Computed values

Within Boltzmann equation in PET-OMat, on a structure that the potential relaxed and DFT didn't, As₂SrTh (No. 141) (temperature: 300, grain: 50) is found to have an average lattice thermal conductivity at 300 K for a grain size of 50 nm (BTE, machine-learning potential) of 3.50 W/m-K.
CuO₂Pt (No. 53) (temperature: 300) was studied in Boltzmann equation in r2SCAN+U (remark: without scattering by spins), where its mean phonon thermal conductivity κ_ph at 300 K calculated using r2SCAN with a Hubbard U correction equals 51.3 W/m-K, its lowest directional κ_L at 300 K (r2SCAN+U, phonon BTE) equals 41.65 W/m-K and its κ_lat anisotropy ratio (max/min) at 300 K from BTE calculations using r2SCAN with a Hubbard U correction equals 1.37.
Within r2SCAN meta-GGA, Sc4TiC4 (C2/m) (remark: the magnetic order is undecided) is found to have a site magnetic moment (max.) of 0.03 μB, a magnetisation μ_0M of 0.03 T and an absolute value of the spin polarization at E_F of 66 %.
Within Boltzmann equation in PET-MAD, on a structure that the potential relaxed and DFT didn't, ZnBe2Te3 (I-4m2) (temperature: 300) is found to have an average lattice thermal conductivity at 300 K from the Boltzmann transport equation with a machine-learned potential of 23.49 W/m-K, a lattice thermal conductivity (LTC) along the highest-LTC direction, MLFF-based BTE, 300 K of 26.21 W/m-K, a min. principal κ_L (300 K, BTE, MLIP) of 18.06 W/m-K, a ratio of κ_L along the most conductive direction to that along the least conductive at 300 K (Boltzmann transport, ML interatomic potential) of 1.45, a direction-averaged LTC in the isotopically pure limit at 300 K (MLP-based phonon BTE) of 26.09 W/m-K and an average phonon broadening relative to mode frequency at 300 K from the BTE with a machine-learning force field of 0.58 %.